{"formula": "Mo4S3Se5", "sg": "P3m1", "case": "P3m1-type order, 10% pairs of dissimilar atoms", "xc": "PET-MAD-S 1.6+D3(BJ) (machine-learned potential)", "energy relative to the P3m1 ordering with 15% unlike pairs [meV atom⁻¹]": 0.073}